- Ag₃PtF₇ [Cm]: r²SCAN (remark: signs depend on the cell's orientation) e11 coefficient -0.19 C m⁻², e12 coefficient 0.28 C m⁻², e13 coefficient 0.21 C m⁻², e15 coefficient -0.08 C m⁻², e24 coefficient 0.65 C m⁻², e26 coefficient -0.28 C m⁻²
- Mg3In [P63/mmc]: r²SCAN (remark: without LO-TO splitting) highest-frequency Γ mode without LO–TO splitting 255 cm^-1
- CaSnS₂ [P2₁/m]: r²SCAN+rVV10 1D u_rms(Ca) at 0 K 0.052 Å, 1D u_rms(Sn) at 0 K 0.046 Å, 1D u_rms(S) at 0 K 0.054 Å
- EuAl₂S₄ [Cccm]: r²SCAN (remark: without LO-TO splitting) highest-frequency Γ mode without LO–TO splitting 521 cm^-1
- RuSi₄P₄ [P1]: r²SCAN (remark: signs depend on the cell's orientation) piezoelectric charge constant (d21) -0.2 pC/N, piezoelectric charge constant (d22) 0.5 pC/N, piezoelectric charge constant (d23) 0.5 pC/N, piezoelectric charge constant (d24) 0.2 pC/N, piezoelectric charge constant (d25) 0.0 pC/N, piezoelectric charge constant (d26) 0.4 pC/N
- Ga₅P₃Te₂S [Pmm2], T = 600 K: r²SCAN heat-carrier mean free path (median) 64 nm, median group velocity of heat-carrying phonons 2.2 km s⁻¹, median heat-carrier lifetime 26 ps
- NaClO₄·H₂O [C2/c]: r²SCAN low-frequency dielectric constant 5
- Ca₆Si₂O [Fm3̄m]: HSE06 + spin-orbit coupling intrinsic electrical conductivity divided by the relaxation time at 600 K 0.014 ×10¹⁸ per Ω m s, intrinsic electrical conductivity divided by the relaxation time at 900 K 0.25 ×10¹⁸ per Ω m s
- LaGa₃(BO₃)₄ [R32], T = 300 K: r²SCAN heat-carrier mean free path (median) 16 nm, median group velocity of heat-carrying phonons 2.8 km s⁻¹, median heat-carrier lifetime 5.2 ps
- MgB4 [Pnma], electrons: PBEsol on HSE06 bands (remark: The mobility isn't shown to be converged with the carriers' mesh of wavevectors; The power factor isn't converged with the carriers' mesh of wavevectors) effective DOS N_eff (T = 300 K) 5.9 ×10¹⁹ per cm³, modelled thermopower at 300 K for a carrier density of 1 × 10¹⁸ cm⁻³ -520 μV K⁻¹, modeled maximum power factor at 300 K 23 μW/(cm K²), high-frequency relative permittivity 10.8, static relative permittivity 22.0, energy of the highest-frequency phonon mode 141 meV
- Ag2TeS3 [Cc]: r²SCAN (remark: signs depend on the cell's orientation) piezoelectric charge constant (d31) -0.1 pC/N, piezoelectric charge constant (d32) 3.1 pC/N, piezoelectric charge constant (d33) 18.0 pC/N, piezoelectric charge constant (d35) -27.6 pC/N
- Mg₁₄ZnNiO₁₆ [Pmmm]: r²SCAN+U 1D u_rms(Mg) at 0 K 0.047 Å, 1D u_rms(Zn) at 0 K 0.039 Å, 1D u_rms(Ni) at 0 K 0.037 Å, 1D u_rms(O) at 0 K 0.051 Å
- ordered Mg₀.₇₅Cd₀.₂₅O [Pmn2₁], T = 600 K: r²SCAN heat-carrier mean free path (median) 70 nm, median group velocity of heat-carrying phonons 3.0 km s⁻¹, median heat-carrier lifetime 21 ps
- Na₆WO₆ [R3̄]: r²SCAN average frequency weighted by the Na partial VDOS 225 cm^-1, average frequency weighted by the W partial VDOS 181 cm^-1, average frequency weighted by the O partial VDOS 420 cm^-1
- Mg₇NiSi₄O₁₆ [P1̄], T = 300 K: r²SCAN+U κL along a in a single 100 nm grain 8.4 W/(m·K), b-axis κph within one 100 nm crystallite 7.5 W/(m·K), lattice thermal conductivity along the c axis within a single 100 nm grain 3.8 W/(m·K)
- Cu₂HgO₄ [I4₁/a], T = 300 K: r²SCAN cubic force at classical thermal amplitudes (% of harmonic) 15, four-phonon scattering as a percentage of all scattering of heat-carrying phonons 8, percentage of lattice thermal conductivity from wave-like tunnelling 6